When InSeCl7 (No. 1) is calculated with r2SCAN+D3(BJ), the calculated energy band gap is 3.2 eV.
We ran LAK on ZrHfLi4Na4O8 (No. 2) and found that its calculated energy band gap is 3.9 eV.
We ran hybrid DFT (HSE06) on RhUSi5 (No. 123) and found that its calculated energy band gap is 0.0 eV.
When BaGeBr6 (No. 225) is calculated with hybrid DFT (HSE06), the calculated energy band gap is 1.8 eV.
We ran DFT (r2SCAN) on CdPb3Se4 (No. 123) (remark: doubtful: the gap is so narrow that the bands may be crossed or inverted) and found that its calculated energy band gap is 0.1 eV.
We ran hybrid DFT (HSE06) on Ti4SrBa5O14 (No. 38) (under 3 GPa) and found that its calculated energy band gap is 3.4 eV.
We ran hybrid DFT (HSE06) on AgLuKFrCl6 (No. 216) and found that its calculated energy band gap is 5.0 eV.
When HgAu2SiSSe3 (No. 8) is calculated with PBE0, the calculated energy band gap is 1.8 eV.
We ran HSE12s on Cu7Co5 (No. 65) and found that its calculated energy band gap is 0.0 eV.
When Ti5Ir6Al (Immm) is calculated with hybrid DFT (HSE06), the calculated energy band gap is 0.0 eV.
We ran DFT (r2SCAN) on Tl2CdGeS4 (I-42m) and found that its calculated energy band gap is 1.3 eV.
When Nb2MoRu4Ag (P4/mmm) (-3% biaxial strain in the (001) plane) is calculated with DFT (r2SCAN), the calculated energy band gap is 0.0 eV.
When TiSb4 (No. 72) (in the unit cell of TiBi4) is calculated with HISS+SOC, the calculated energy band gap is 0.0 eV.
We ran HSE06+D3 on Bi2La2O4I3Br (No. 107) and found that its calculated energy band gap is 2.7 eV.
We ran hybrid DFT (HSE06) on ZnMg4S5 (No. 160) ([11-20] axis strained uniaxially by -1.5%) and found that its calculated energy band gap is 3.9 eV.
We ran DSH+SOC on antifluorite Rb2O (under 1.5 GPa) and found that its calculated energy band gap is 4.5 eV.
When AgAlPbS4 (C2) is calculated with DFT (LDA) (remark: doubtful: the gap is so narrow that the bands may be crossed or inverted), the calculated energy band gap is 0.1 eV.
When Hg2Zn3SSe4 (R3m) is calculated with r2SCANh, the calculated energy band gap is 0.8 eV.
When Ag2Ba (No. 191) is calculated with hybrid DFT (HSE06), the calculated energy band gap is 0.0 eV.
When CsGeSb (No. 186) is calculated with TPSS, the calculated energy band gap is 0.3 eV.
When Ba2Pd2SeS3 (Pm) is calculated with rSCAN, the calculated energy band gap is 0.4 eV.
We ran BLYP on TlNa2AsO4 (No. 121) and found that its calculated energy band gap is 3.3 eV.
We ran TPSS on Co2MgCaSi2 (No. 164) (under 9 GPa) and found that its calculated energy band gap is 0.0 eV.
We ran BEEF-vdW on Ni2WSi3 (No. 160) and found that its calculated energy band gap is 0.0 eV.